compound & space group & case & method & remark & result \\
\hline
hexagonal close-packed Y & - & substitutional tantalum impurity (Ta_Y), 1/36 substitution & r2SCAN+rVV10+SOC & - & density of states within about 0.4 eV of the Fermi energy 1.551 states/eV per atom \\
Fe1 Os1 Ru2 Ta12 & Cm & - & DFT (PBEsol) & - & density of states within about 0.4 eV of the Fermi energy 0.632 states/eV per atom; ΔE_mix vs. C2/m Ta6FeRu and C2/m Ta6OsRu 0.855 meV/atom \\
Ca9Mg9Pd16Au2Si18 & C2/m & far pair & BEEF-vdW & - & density of states within about 0.4 eV of the Fermi energy 0.416 states/eV per atom \\
tetrataenite (NiFe) & - & vanadium-on-nickel substitution, x_V = 6.25% & DFT (PBEsol) & doubtful & density of states within about 0.4 eV of the Fermi energy 0.890 states/eV per atom; spin polarisation near the Fermi level -21.34 %; net μ_spin per cell 46.55 μ_B; highest spin magnetic moment among all atomic sites 2.533 μ_B \\
C3 Mo2 Zr2 & R3m & neutral zirconium interstitial (Zr_i), 28-atom supercell & HSE06 hybrid DFT & - & density of states within about 0.4 eV of the Fermi energy 0.309 states/eV per atom \\
Zr2NbCN2 & P-3m1 & - & r2SCAN meta-GGA & - & density of states within about 0.4 eV of the Fermi energy 0.313 states/eV per atom \\
Hf2 S10 V1 Zr2 & C2/m & - & rVV10 & - & density of states within about 0.4 eV of the Fermi energy 0.264 states/eV per atom; spin polarisation near the Fermi level 76.41 %; highest spin magnetic moment among all atomic sites 1.037 μ_B \\
In1 Ir1 Rh1 Ti1 & I-4m2 & - & DFT-LDA & - & density of states within about 0.4 eV of the Fermi energy 0.390 states/eV per atom \\
Sc1 Zr4 & C2/m & niobium-on-zirconium substitution (Nb_Zr), 1/24 substitution & DFT (PBEsol) & - & density of states within about 0.4 eV of the Fermi energy 1.397 states/eV per atom \\
Si1 Ta1 V1 & P-62m & - & r2SCAN meta-GGA & - & density of states within about 0.4 eV of the Fermi energy 0.418 states/eV per atom; spin polarisation near the Fermi level -23.60 %; highest spin magnetic moment among all atomic sites 1.247 μ_B \\
Co1 Rh1 Si2 Sr2 & P-4m2 & lead-on-silicon substitution (Pb_Si), x_Pb = 25% & r2SCAN meta-GGA & - & density of states within about 0.4 eV of the Fermi energy 0.555 states/eV per atom \\
Ni1 Si1 & Pmmn & molybdenum-on-nickel substitution (Mo_Ni), 1/16 substitution & DFT (PBEsol) & - & density of states within about 0.4 eV of the Fermi energy 0.262 states/eV per atom \\